Calculated properties

an extra Rh atom in amorphous silicon oxycarbide with 9% C and no H, charge -1, mean over cells' lowest sites
functional: r²SCAN
remark: the glass is a bond-switching model
QTAIM charge of Rh: -0.75 e
total magnetic moment: 0.0 μ_B

an extra Rh atom in amorphous In2O3, charge -1, mean over cells' lowest sites
functional: r²SCAN
remark: a learned potential made the glass
QTAIM charge of Rh: 0.46 e
total magnetic moment: 0.0 μ_B